Computed values

Compound	Case	Method	Remark	Initial-state Zn 1s binding-energy shift (relative to its element's mean in the defect-free film) [eV]	Initial-state Zn 1s binding-energy shift (relative to the same atom without the defect) [eV]
a-InGaZnO4	Zn atom (bonded to 4 O; 3.15 Å from the defect) at an O vacancy (charge +2; the missing O was bonded to 2 In and 2 Zn; nearest metals Zn at 2.0 Å, In at 2.2 Å, In at 2.5 Å, Zn at 2.6 Å and Ga at 3.1 Å)	r²SCAN	not checked against measurements; a learned potential made the glass; includes a lasting rearrangement of the glass; without the cell's charged background, about 0.2 eV higher per unit of positive charge; with the core hole its sign may differ	0.19	0.41
amorphous In-Ga-Zn oxide (In:Ga:Zn = 1:1:4)	Zn atom (neighbours O at 1.91 and 1.93 Å; H at 1.64 Å; nearest metal Zn at 2.57 Å; 1.64 Å from the defect) at an O vacancy holding one H (charge -1; as H on metal; the missing O was bonded to 4 Zn; nearest metals Zn at 1.1 Å, Zn at 1.6 Å, Zn at 2.2 Å, Zn at 3.2 Å and Zn at 3.3 Å)	r²SCAN	not checked against measurements; a learned potential made the glass; metals trap two of the electrons, and in HSE06 such forms are almost never as stable as charge +1; includes a lasting rearrangement of the glass; without the cell's charged background, about 0.2 eV higher per unit of positive charge; with the core hole its sign may differ	0.98	1.15